DFT results

1. Sc2AlN3 (space group P-3m1), (10-10) surface, 8.1 Å film: PBE valence band maximum below the vacuum level 3.91 eV
2. SnGeSe2 (space group P2_1/m, no. 11), nanosheet, 2 monolayers: LDA valence band maximum below the vacuum level 4.90 eV
3. (1 1 0) CaCl2 surface (space group Fm-3m, no. 225), d_slab = 4.7 Å: PBEsol valence band maximum below the vacuum level 6.64 eV
4. metacinnabar (HgS), (1 1 0)-oriented surface, d_slab = 10.4 Å: r2SCAN valence band maximum below the vacuum level 5.73 eV; vs experiment: HgS (phase not stated): ionisation energy 5.9 eV (photoelectric threshold)